First-principles data

compound, symmetry, case, method, ε⊥ (normal to the (0001) plane) [%]
Cs1 F6 Rb1 Te1, "P3, no. 143", -0.5% biaxial strain in the (0001) plane, DFT-r2SCAN, 0.555
palladium nickel germanide PdNi2Ge4, "R-3m, no. 166", +4.5% biaxial strain in the (0001) plane, DFT-r2SCAN, -2.446
As1 Cl1 Sr2, "R-3m, no. 166", +3% biaxial strain in the (0001) plane, DFT-r2SCAN, -2.887
As2 In5 N2 P1, "R3m, no. 160", +1.6% biaxial strain in the (0001) plane, DFT-r2SCAN, -1.014
wurtzite BeS, -, -1% biaxial strain in the (0001) plane, DFT-r2SCAN, 0.326
BeCdZn2S4, R3m, +3% biaxial strain in the (0001) plane, DFT-r2SCAN, -1.749
sodium calcium lutetium hydride NaCaLuH6, "P-6, no. 174", -1.5% biaxial strain in the (0001) plane, DFT-r2SCAN, 0.503
sodium gallium oxide NaGaO2, "R-3m, no. 166", +3% biaxial strain in the (0001) plane, DFT-r2SCAN, -1.383